First-principles data

## Rb3AuC4 (R-3m)
DFT-r2SCAN results
calculated derivative of the energy gap with respect to ln V: 2.42 eV
pressure coefficient of the energy gap (dE_g/dp): -132.5 meV per GPa
calculated hydrostatic deformation potential of the lowest direct gap (dE_g^dir/dlnV): 1.34 eV

## ordered Hg0.5Cd0.5S (P3m1)
r2SCAN+rVV10 results
calculated derivative of the energy gap with respect to ln V: -1.77 eV
pressure coefficient of the energy gap (dE_g/dp): 28.5 meV per GPa
calculated hydrostatic deformation potential of the lowest direct gap (dE_g^dir/dlnV): -1.77 eV